First-principles data

According to r2SCAN, ZrNb2 (space group I4/mmm) has a 4d-projected local density of states at the Fermi level per eV per zirconium atom of 1.24 and a 4d-projected local density of states at the Fermi level per eV per niobium atom of 1.15.